BiPbRb (No. 186) / r²SCAN+D3(BJ) / ΔHf -0.35 eV per atom
AlCd3ScO6 (No. 160) / HSE06 hybrid DFT (remark: doubtful: it includes the strain energy of another functional's geometry) / ΔHf -2.05 eV per atom
SrAu3Sn (P4/nmm) / GAM (remark: doubtful: it includes the strain energy of another functional's geometry) / ΔHf -0.25 eV per atom
PdMoTiZr (No. 99) / PET-OMat-S (machine-learned potential) / ΔHf -0.39 eV per atom
CuAgC8N6 (Cm) / rev-vdW-DF2 / ΔHf 0.42 eV per atom
MnZnF4 (C2/c) / HSE06 hybrid DFT / ΔHf -2.64 eV per atom
SnMg4Te4Se (No. 8) / HSE06 hybrid DFT / ΔHf -0.88 eV per atom
α-In2Te3 / DFT-LDA (remark: doubtful: it includes the strain energy of another functional's geometry) / ΔHf -0.19 eV per atom; vs experiment: In2Te3 (cubic, F-43m): formation enthalpy -191.6 kJ/mol (298 K)
VGe2 (No. 139) / PET-OMat-S (machine-learned potential) / ΔHf -0.11 eV per atom
BaYSe2H (P4/mmm) / r2SCAN meta-GGA / ΔHf -1.83 eV per atom
TaCo4Ge5 (P4/mmm) / DFT (PBEsol) / ΔHf -0.09 eV per atom
GaBa2Te4 (No. 11) / GAM (remark: doubtful: it includes the strain energy of another functional's geometry) / ΔHf -0.93 eV per atom
Ni7Ge (No. 25) / MS1 (remark: doubtful: it includes the strain energy of another functional's geometry) / ΔHf -0.10 eV per atom
Ta3SiC (Cmcm) / r²SCAN+rVV10+SOC / ΔHf -0.71 eV per atom
V5Ta (No. 164) / HSE06 hybrid DFT (remark: doubtful: it includes the strain energy of another functional's geometry) / ΔHf 0.04 eV per atom
AlInPSb (No. 47) / DFT (PBEsol) / ΔHf 0.26 eV per atom